LiMg2AlF8 (space group P312), gap: HSE06, wavelength: 200, thickness: 500; r²SCAN with independent particles and HSE06's gap, at 200 nm; refractive index at 200 nm (for photon energies below the direct gap): 1.42; optical birefringence at λ = 200 nm (provided ħω is below the direct bandgap): 0.010